{"formula": "CsK2Mn2O4", "sg": "Fddd", "xc": "PBE+U", "magnetic moment [μB/atom]": 1.0}
{"formula": "zinc-blende GaAs", "sg": "F-43m", "case": "+4.5% shear strain between [110] and [001]", "xc": "PBEsol", "remark": "doubtful: the gap is so narrow that the bands may be inverted", "hole mass (harmonic mean over directions) [m_e]": 0.083, "experiment": "unstrained GaAs (F-43m): hole mass = 0.47 m_e"}
{"formula": "ordered Zn0.5Cd0.25Hg0.25Te", "sg": "Cm, #8", "xc": "PET-OMat-S (machine-learned potential)", "lowest optical phonon at the zone centre (negative if imaginary) [cm⁻¹]": 24.33}
{"formula": "Ba2InNbO6", "sg": "P4/mmm, #123", "case": "+2% biaxial strain parallel to (001)", "xc": "r²SCAN", "remark": "doubtful", "electron effective mass [m_e]": 0.49}
{"formula": "ordered Na0.5Li0.5C", "sg": "C2/c, #15", "case": "-1.5% biaxial strain parallel to (001)", "xc": "MACE-MPA-0 (machine-learned potential)", "energy relative to the unstrained cell [meV/atom]": 1.874, "mean in-plane stress, positive in tension [GPa]": -1.401}
{"formula": "TaCr2V2N5", "sg": "R3m", "case": "at 4 GPa", "xc": "MACE-MPA-0 (machine-learned potential)", "volume [Å³/atom]": 9}
{"formula": "NbRuB", "sg": "P-62m, #189", "case": "+3% [11-20] uniaxial strain", "xc": "RPBE", "density of states within about 0.2 eV of the Fermi level [states/eV per atom]": 0.667}
{"formula": "TaV2MoSi4", "sg": "Pmmm, #47", "case": "at 4 GPa", "xc": "PET-OMat-S (machine-learned potential)", "volume [Å³/atom]": 14}
{"formula": "AlB2-type MgB2", "case": "+4.5% [1-100] uniaxial strain, lateral dimensions fixed", "xc": "PET-OMAD-S (machine-learned potential)", "lowest optical phonon at the zone centre (negative if imaginary) [cm⁻¹]": 310.5}
{"formula": "ZnGaPS", "sg": "R3m, #160", "case": "-1% biaxial strain parallel to (0001)", "xc": "LDA", "volume [Å³/atom]": 19}
{"formula": "ordered Sn0.5Ge0.5", "sg": "P63mc, #186", "case": "-1.2% [0001] uniaxial strain", "xc": "GFN1-xTB (tight binding)", "energy relative to the unstrained cell [meV/atom]": 1.153, "uniaxial stress, positive in tension [GPa]": -1.105}
{"formula": "Ti3V2N5", "sg": "Immm, #71", "case": "-1.5% [100] uniaxial strain", "xc": "r²SCAN", "density of states within about 0.2 eV of the Fermi level [states/eV per atom]": 0.623, "energy relative to the unstrained cell [meV/atom]": 3.032, "uniaxial stress, positive in tension [GPa]": -6.749}
{"formula": "In2Al3P3As2", "sg": "R3m", "case": "+2.4% biaxial strain in the (0001) plane", "xc": "SCAN", "hole mass (harmonic mean over directions) [m_e]": 0.329}
{"formula": "gamma-GeTe", "sg": "Pnma, #62", "xc": "r²SCAN", "theoretical band gap [eV]": 0.3, "experiment": "GeTe (R3m): optical gap = 0.8 eV (crystalline, approximate absorption edge, probably Burstein-shifted above the true gap)"}
{"formula": "LiCu7O4", "sg": "C2/m", "xc": "MACE-MPA-0 (machine-learned potential)", "bulk modulus [GPa]": 102}
{"formula": "gamma-VH2", "xc": "PET-OMat-S (machine-learned potential)", "longitudinal speed of sound in a polycrystal [km/s]": 7.611, "transverse speed of sound in a polycrystal [km/s]": 4.004, "elastic Debye temperature [K]": 724.4}